At the r2SCAN level, a Pt interstitial defect in α-quartz SiO2 (charge +2) (remark: such values missed their lab check) shows an oxygen 1s initial-state core-level shift (CLS) in binding energy with respect to the pristine crystal, for the one atom with the lower value among 2 inequivalent types 2.0 Å from the center of the defect of 3.55 eV, an initial-state O 1s core-level shift (CLS, binding-energy scale) from pristine bulk for one atom in the shell 2.0 Å from the defect center, higher in value of the shell's 2 site classes of 4.07 eV, an O 1s initial-state CLS (binding-energy scale, perfect-crystal reference) of one atom at a distance of 2.1 Å from the defect centre of 3.87 eV, an O 1s initial-state CLS (binding-energy scale, perfect-crystal reference) of one atom at a distance of 2.2 Å from the defect centre of 3.48 eV, an oxygen 1s initial-state core-level shift (CLS) in binding energy with respect to the pristine crystal, for the one atom with the lower value among 2 inequivalent types 2.8 Å from the center of the defect of 1.82 eV and an initial-state O 1s core-level shift (CLS, binding-energy scale) from pristine bulk for one atom in the shell 2.8 Å from the defect center, higher in value of the shell's 2 site classes of 2.00 eV. According to r2SCAN, the N-Si pair (N_O–Si_Al) in sapphire (Al2O3) (charge 0) (remark: such values missed their lab check) has an O 1s initial-state CLS (binding-energy scale, perfect-crystal reference) of one atom at a distance of 2.1 Å from the defect centre of 0.28 eV, an oxygen 1s initial-state core-level shift (CLS) in binding energy with respect to the pristine crystal, for the one atom with the lower value among 2 inequivalent types 2.2 Å from the center of the defect of 0.37 eV, a mean O 1s BE shift vs. defect-free bulk in the initial-state approximation (2 atoms 2.2 Å from the defect centre, higher-valued of 2 groups at this distance) of 0.51 eV, an oxygen 1s initial-state core-level shift (CLS) in binding energy with respect to the pristine crystal, for the one atom with the lower value among 2 inequivalent types 2.8 Å from the center of the defect of -0.27 eV, an initial-state O 1s core-level shift (CLS, binding-energy scale) from pristine bulk for one atom in the shell 2.8 Å from the defect center, higher in value of the shell's 2 site classes of 0.37 eV and an initial-state chemical shift of the O 1s binding energy with respect to the defect-free host, averaged over 2 atoms located 3.0 Å from the center of the defect of -0.11 eV. According to r2SCAN, Ge incorporated on the Ga sublattice in monoclinic Ga2O3 (charge +1, on the Ga site with 4 O at 1.84 to 1.87 Å) (remark: such values missed their lab check) has an oxygen 1s initial-state core-level shift (CLS) in binding energy with respect to the pristine crystal, for the one atom with the lower value among 2 inequivalent types 1.8 Å from the center of the defect of 0.82 eV, a mean O 1s BE shift vs. defect-free bulk in the initial-state approximation (3 atoms 1.8 Å from the defect centre, higher-valued of 2 groups at this distance) of 1.07 eV, an average initial-state O 1s core-level shift (CLS, binding-energy scale) from pristine bulk for 2 atoms in the shell 3.3 Å from the defect center, lower in value of the shell's 2 environments of 0.29 eV, an initial-state O 1s core-level shift (CLS, binding-energy scale) from pristine bulk for one atom in the shell 3.3 Å from the defect center, higher in value of the shell's 2 site classes of 0.35 eV and an O 1s initial-state CLS (binding-energy scale, perfect-crystal reference) of one atom at a distance of 3.4 Å from the defect centre of 0.33 eV. According to r2SCAN, the W-F pair (W_In–F_i) in ZnGaInO4 (space group P2/m, monoclinic) (Ga and Zn ordered in rows, charge +2, on the In site with 6 O at 2.17 to 2.23 Å) (remark: such values missed their lab check) has an O 1s initial-state CLS (binding-energy scale, perfect-crystal reference) of one atom at a distance of 0.9 Å from the defect centre of 1.47 eV, an O 1s initial-state CLS (binding-energy scale, perfect-crystal reference) of one atom at a distance of 2.2 Å from the defect centre of 1.79 eV, an O 1s initial-state CLS (binding-energy scale, perfect-crystal reference) of one atom at a distance of 2.4 Å from the defect centre of 1.54 eV, an O 1s initial-state CLS (binding-energy scale, perfect-crystal reference) of one atom at a distance of 2.8 Å from the defect centre of 0.87 eV, an O 1s initial-state CLS (binding-energy scale, perfect-crystal reference) of one atom at a distance of 2.9 Å from the defect centre of 1.06 eV and an O 1s initial-state CLS (binding-energy scale, perfect-crystal reference) of one atom at a distance of 3.1 Å from the defect centre of 0.97 eV. At the r2SCAN level, Al incorporated on the Zr sublattice in ordered Hf0.5Zr0.5O2 (space group Pc, monoclinic) (polar orthorhombic phase, Hf and Zr in alternate (001) planes, charge -1) (remark: such values missed their lab check) shows an O 1s initial-state CLS (binding-energy scale, perfect-crystal reference) of one atom at a distance of 2.8 Å from the defect centre of -0.74 eV, an O 1s initial-state CLS (binding-energy scale, perfect-crystal reference) of one atom at a distance of 3.2 Å from the defect centre of -0.10 eV and an O 1s initial-state CLS (binding-energy scale, perfect-crystal reference) of one atom at a distance of 3.6 Å from the defect centre of -0.10 eV. According to r2SCAN, the vacancy-H pair (V_Hf–H_i) in monoclinic HfO2 (charge -1) (remark: such values missed their lab check) has an O 1s initial-state CLS (binding-energy scale, perfect-crystal reference) of one atom at a distance of 3.0 Å from the defect centre of -0.90 eV, an oxygen 1s initial-state core-level shift (CLS) in binding energy with respect to the pristine crystal, for the one atom with the lower value among 2 inequivalent types 3.3 Å from the center of the defect of -0.19 eV, an initial-state O 1s core-level shift (CLS, binding-energy scale) from pristine bulk for one atom in the shell 3.3 Å from the defect center, higher in value of the shell's 2 site classes of -0.05 eV and an O 1s initial-state CLS (binding-energy scale, perfect-crystal reference) of one atom at a distance of 3.4 Å from the defect centre of -0.21 eV. According to r2SCAN, the Ge-vacancy pair (Ge_Zr–V_O) in monoclinic ZrO2 (space group P2_1/c, monoclinic) (charge 0, on the O site with 3 Zr at 2.05 to 2.16 Å) (remark: such values missed their lab check) has an O 1s initial-state CLS (binding-energy scale, perfect-crystal reference) of one atom at a distance of 2.1 Å from the defect centre of 0.22 eV, an O 1s initial-state CLS (binding-energy scale, perfect-crystal reference) of one atom at a distance of 2.3 Å from the defect centre of 0.09 eV, an O 1s initial-state CLS (binding-energy scale, perfect-crystal reference) of one atom at a distance of 2.7 Å from the defect centre of -0.38 eV, an O 1s initial-state CLS (binding-energy scale, perfect-crystal reference) of one atom at a distance of 2.8 Å from the defect centre of -0.56 eV, an O 1s initial-state CLS (binding-energy scale, perfect-crystal reference) of one atom at a distance of 2.9 Å from the defect centre of 0.15 eV and an oxygen 1s initial-state core-level shift (CLS) in binding energy with respect to the pristine crystal, for the one atom with the lower value among 2 inequivalent types 3.0 Å from the center of the defect of 0.12 eV.